Within PBEsol on HSE06 geometries, interstitial Co in monoclinic HfO2 in P21/c (charge +2, spin 1/2, about Ci symmetry, nucleus: O with 4 Hf at 2.17 to 2.23 Å, 3.1 Å from the atom with the most spin, mean of 2 alike) is found to have an isotropic ¹⁷O hyperfine coupling a of -0.21 MHz, an axial ¹⁷O hyperfine coupling b (A∥ = a + 2b) of -0.65 MHz, a quadrupole coupling eQVzz/h of ¹⁷O of -0.53 MHz and a net spin on the atom (in its Voronoi cell) of 0.001 electrons.

Si on Hf's site in HfZrO4 in Pc (polar orthorhombic phase, Hf and Zr in alternate (001) planes, charge -1, spin 1/2, about C1 symmetry, nucleus: O with 2 Zr at 2.08 to 2.13 Å and 1 Hf at 2.15 Å, 2.64 Å from the atom with the most spin) was studied in DD-PBE0 on HSE06 geometries, where its isotropic ¹⁷O hyperfine coupling a equals -44.2 MHz, its axial ¹⁷O hyperfine coupling b (A∥ = a + 2b) equals -4.24 MHz, its quadrupole coupling eQVzz/h of ¹⁷O equals -1.07 MHz and its net spin on the atom (in its Voronoi cell) equals 0.047 electrons.

Within DD-PBE0 on HSE06 geometries, interstitial oxygen next to carbon replacing aluminum in corundum (aluminum(III) oxide) (charge +2, spin 1/2, about C1 symmetry, nucleus: O with 4 Al at 1.84 to 2.10 Å, 2.27 Å from the atom with the most spin) is found to have an isotropic ¹⁷O hyperfine coupling a of -27.7 MHz, an axial ¹⁷O hyperfine coupling b (A∥ = a + 2b) of -14.4 MHz, a quadrupole coupling eQVzz/h of ¹⁷O of 2.57 MHz and a net spin on the atom (in its Voronoi cell) of 0.079 electrons.

Within HSE06, an oxygen-site vacancy in α-quartz silicon(IV) oxide in #154 (charge -1, spin 1/2, about C1 symmetry, nucleus: O with 2 Si at 1.61 Å, 3.88 Å from the atom with the most spin) (remark: a lower, rearranged state exists) is found to have an isotropic ¹⁷O hyperfine coupling a of -5.04 MHz, an axial ¹⁷O hyperfine coupling b (A∥ = a + 2b) of -0.46 MHz, a quadrupole coupling eQVzz/h of ¹⁷O of -5.56 MHz, a field-gradient asymmetry η of 0.16, a net spin on the atom (in its Voronoi cell) of 0.013 electrons and a net s spin on the atom (in its PAW sphere) of 0.001 electrons.

A zinc-site vacancy next to an oxygen-site vacancy in zinc monoxide (charge +2, spin 1, about Cs symmetry, nucleus: O with 4 Zn at 1.95 to 1.98 Å, 3.04 Å from the atom with the most spin, mean of 2 alike, the lower in isotropic coupling's size of 2 such) was studied in DD-PBE0 on HSE06 geometries, where its isotropic ¹⁷O hyperfine coupling a equals -1.72 MHz, its axial ¹⁷O hyperfine coupling b (A∥ = a + 2b) equals -2.98 MHz, its quadrupole coupling eQVzz/h of ¹⁷O equals -0.68 MHz and its net spin on the atom (in its Voronoi cell) equals 0.032 electrons.

Within PBEsol on HSE06 geometries, carbon replacing oxygen in baddeleyite (zirconium(IV) oxide) (charge +2, spin 1, on the O site with 3 Zr at a mean 2.09 Å, about C1 symmetry, nucleus: O with 3 Zr at 2.04 to 2.14 Å, 2.71 Å from the atom with the most spin) (remark: this charge is never the stable one; the ground state is unsure) is found to have an isotropic ¹⁷O hyperfine coupling a of -7.47 MHz, an axial ¹⁷O hyperfine coupling b (A∥ = a + 2b) of -4.31 MHz, a quadrupole coupling eQVzz/h of ¹⁷O of -0.48 MHz and a net spin on the atom (in its Voronoi cell) of 0.060 electrons.

Within r2SCAN on HSE06 geometries, interstitial H next to interstitial O in InGaZnO4 in P2/m (Ga and Zn ordered in rows, charge 0, spin 1/2, about C1 symmetry, nucleus: O with 1 Ga at 1.84 Å and 2 Zn at 1.95 to 2.02 Å, 2.33 Å from the atom with the most spin) (remark: this charge is never the stable one; in a test radical the isotropic part was over 25% off the all-electron value) is found to have an isotropic ¹⁷O hyperfine coupling a of -63.2 MHz and an axial ¹⁷O hyperfine coupling b (A∥ = a + 2b) of -33.8 MHz.

A vacancy of Ti in anatase TiO2 in I41/amd (charge -1, spin 1/2, about Cs symmetry, nucleus: O with 1 O at 1.31 Å and 1 Ti at 2.04 Å, part of the defect and with the most spin) was studied in HSE06 (remark: this charge is never the stable one; the state is in doubt), where its isotropic ¹⁷O hyperfine coupling a equals -43.0 MHz, its axial ¹⁷O hyperfine coupling b (A∥ = a + 2b) equals -99.3 MHz, its net spin on the atom (in its Voronoi cell) equals 0.569 electrons, its net s spin on the atom (in its PAW sphere) equals 0.009 electrons and its net p spin on the atom (in its PAW sphere) equals 0.479 electrons.